Computed values

crystal; space group; system; functional; remark; result
beta-Si3N4; P63/m; Mn on Si's site, charge -2, spin 5/2, about Cs symmetry, nucleus: N with 2 Si at 1.64 Å and 1 Mn at 1.99 Å, 1.99 Å from the atom with the most spin; HSE06; -; "isotropic hyperfine parameter A_iso of ¹⁴N 1.12 MHz; dipolar hyperfine coupling T of ¹⁴N (A∥ = A_iso + 2T) 0.45 MHz; CQ(¹⁴N) 1.44 MHz; η_EFG 0.48; integrated spin magnetization in the atom's Voronoi volume 0.074 electrons; atomic s spin population ρs (PAW sphere) 0.001 electrons"
wurtzite aluminium nitride; -; (C_N–V_N) defect complex, charge -1, spin 1/2, about Cs symmetry, nucleus: N with 4 Al at 1.87 to 1.89 Å, 4.49 Å from the atom with the most spin; r2SCAN on HSE06 geometries; in a test radical the isotropic part was over 25% off the all-electron value; "isotropic hyperfine parameter A_iso of ¹⁴N 27.0 MHz; dipolar hyperfine coupling T of ¹⁴N (A∥ = A_iso + 2T) 2.56 MHz"